Computed values

1. rhombohedral WPBr (R3m), free-standing 2D crystal, layer number N = 1: PBE+D3(BJ) mean distance to the nearest neighbour 2.513 Å, height between the outermost atoms 3.465 Å, lattice constant a 3.219 Å
2. Cu4Zn (I4/m), (110) surface, 12.3 Å film: GGA-PBE mean distance to the nearest neighbour 2.527 Å, distance between the film's outermost nuclei 11.19 Å, shortest distance between two atoms 2.468 Å
3. FeB-type HfSi (Pnma), (100) surface, 10.2 Å film: r²SCAN mean distance to the nearest neighbour 2.545 Å, distance between the film's outermost nuclei 8.638 Å, shortest distance between two atoms 2.423 Å
4. MnP-type PtSi, (100) slab, 5.7 Å thick film: GGA-PBE mean distance to the nearest neighbour 2.390 Å, distance between the film's outermost nuclei 4.610 Å, shortest distance between two atoms 2.372 Å
5. orthorhombic Mo₃WSi₈ (Immm), (010) slab, 7.9 Å thick film: GGA-PBE mean distance to the nearest neighbour 2.541 Å, distance between the film's outermost nuclei 6.333 Å, shortest distance between two atoms 2.526 Å
6. corundum-type In2O3 (R-3c), (0001) surface, 7.4 Å film: r²SCAN mean distance to the nearest neighbour 2.067 Å, distance between the film's outermost nuclei 4.950 Å, shortest distance between two atoms 1.990 Å
7. trigonal SrZn₂As₂ (P3̄m1), (112̄0) slab, 6.4 Å thick film: GGA-PBE mean distance to the nearest neighbour 2.620 Å, distance between the film's outermost nuclei 4.521 Å, shortest distance between two atoms 2.480 Å
8. monoclinic Mn₂Fe₃ (C2/m), (001) slab, 8.8 Å thick film: GGA-PBEsol mean distance to the nearest neighbour 2.390 Å, distance between the film's outermost nuclei 8.014 Å, shortest distance between two atoms 2.361 Å
9. tetragonal LaNiSi (I4₁md), (110) slab, 5.9 Å thick film: GGA-PBE mean distance to the nearest neighbour 2.490 Å, distance between the film's outermost nuclei 4.250 Å, shortest distance between two atoms 2.245 Å
10. PtPdSi (C2/m), (010) surface, 7.9 Å film: GGA-PBEsol mean distance to the nearest neighbour 2.418 Å, distance between the film's outermost nuclei 5.952 Å, shortest distance between two atoms 2.390 Å
11. tetragonal In₄AlP₄Sb (I4̄), (100) slab, 9.3 Å thick film: GGA-PBEsol mean distance to the nearest neighbour 2.490 Å, distance between the film's outermost nuclei 8.779 Å, shortest distance between two atoms 2.266 Å
12. C40 CrSi₂ (P6₂22), (0001) slab, 4.2 Å thick film: GGA-PBE (remark: doubtful) mean distance to the nearest neighbour 2.418 Å, distance between the film's outermost nuclei 2.244 Å, shortest distance between two atoms 2.418 Å
13. IrCo6 (C2/m), (100) surface, 8.2 Å film: GGA-PBEsol mean distance to the nearest neighbour 2.405 Å, distance between the film's outermost nuclei 7.499 Å, shortest distance between two atoms 2.356 Å
14. trigonal CeOS (P3m1), free-standing 2D crystal, layer number N = 1: PBE+D3(BJ) mean distance to the nearest neighbour 2.467 Å, height between the outermost atoms 10.97 Å, lattice constant a 3.864 Å
15. trigonal LiCuClBr (P3m1), (112̄0) slab, 15.5 Å thick film: GGA-PBEsol mean distance to the nearest neighbour 2.312 Å, distance between the film's outermost nuclei 14.20 Å, shortest distance between two atoms 2.217 Å
16. hexagonal WSi₂ (P6₂22), (0001) slab, 11.0 Å thick film: GGA-PBEsol mean distance to the nearest neighbour 2.495 Å, distance between the film's outermost nuclei 8.942 Å, shortest distance between two atoms 2.427 Å
17. half-Heusler LiZnN, (110) slab, 7.0 Å thick film: GGA-PBE mean distance to the nearest neighbour 1.997 Å, distance between the film's outermost nuclei 7.426 Å, shortest distance between two atoms 1.961 Å
18. TiV4Si3 (I4/mcm), (101) surface, 8.5 Å film: GGA-PBE mean distance to the nearest neighbour 2.459 Å, distance between the film's outermost nuclei 6.844 Å, shortest distance between two atoms 2.391 Å
19. hexagonal CrN (P6̄m2), (112̄0) slab, 8.0 Å thick film: GGA-PBE mean distance to the nearest neighbour 1.965 Å, distance between the film's outermost nuclei 6.676 Å, shortest distance between two atoms 1.894 Å
20. rhombohedral RbYS₂ (R3̄m), (112̄0) slab, 4.1 Å thick film: r²SCAN mean distance to the nearest neighbour 2.789 Å, distance between the film's outermost nuclei 2.597 Å, shortest distance between two atoms 2.592 Å
21. cubic LuYOsAg (F4̄3m), (110) slab, 4.8 Å thick film: GGA-PBEsol mean distance to the nearest neighbour 2.740 Å, distance between the film's outermost nuclei 2.736 Å, shortest distance between two atoms 2.676 Å
22. beta-Sn₃N₄ (P6₃/m), (0001) slab, 6.9 Å thick film: GGA-PBEsol mean distance to the nearest neighbour 2.062 Å, distance between the film's outermost nuclei 7.352 Å, shortest distance between two atoms 2.046 Å
23. cubic S (Pm3̄m), (112̄0) slab, 8.9 Å thick film: GGA-PBEsol mean distance to the nearest neighbour 2.410 Å, distance between the film's outermost nuclei 6.705 Å, shortest distance between two atoms 2.378 Å
24. orthorhombic TiTaSi₂ (Immm), (100) slab, 7.1 Å thick film: GGA-PBE mean distance to the nearest neighbour 2.570 Å, distance between the film's outermost nuclei 5.436 Å, shortest distance between two atoms 2.532 Å
25. orthorhombic RbNaLi₂O₂ (Pmn2₁), (100) slab, 6.9 Å thick film: GGA-PBEsol mean distance to the nearest neighbour 2.008 Å, distance between the film's outermost nuclei 6.492 Å, shortest distance between two atoms 1.741 Å
26. Sb4Se3Te3 (Cm), sheet, 1 layer: r2SCAN+D3(BJ) mean distance to the nearest neighbour 2.909 Å, height between the outermost atoms 7.144 Å, lattice constant a 4.141 Å, lattice constant b 7.168 Å
27. tetragonal Ti₃Pd₅ (P4/mmm), (110) slab, 11.7 Å thick film: GGA-PBE mean distance to the nearest neighbour 2.624 Å, distance between the film's outermost nuclei 9.259 Å, shortest distance between two atoms 2.578 Å
28. CdZnS₂, (112̄0)-cut slab, roughly 8 angstroms thick, using the ordered phase's crystallographic axes, outermost sulfur atoms replaced by tellurium: GGA-PBEsol mean distance to the nearest neighbour 2.372 Å, height between the outermost atoms 7.416 Å, distance from a replaced site to the nearest atom of the rest of the film 2.559 Å
29. orthorhombic AgLiS (Cmcm), (100) slab, 6.8 Å thick film: DFT-LDA mean distance to the nearest neighbour 2.347 Å, distance between the film's outermost nuclei 4.702 Å, shortest distance between two atoms 2.326 Å
30. orthorhombic GeSe, free-standing 2D crystal, 2L: rev-vdW-DF2 mean distance to the nearest neighbour 2.554 Å, height between the outermost atoms 8.126 Å, mean spacing of the layers 5.542 Å
31. tetragonal Sr₂HfRuO₆ (I4/m), (100) slab, 5.7 Å thick film: GGA-PBE mean distance to the nearest neighbour 2.042 Å, distance between the film's outermost nuclei 5.164 Å, shortest distance between two atoms 1.816 Å
32. W (Im-3m), (311) surface, 3.8 Å film: GGA-PBE mean distance to the nearest neighbour 2.458 Å, distance between the film's outermost nuclei 2.872 Å, shortest distance between two atoms 2.377 Å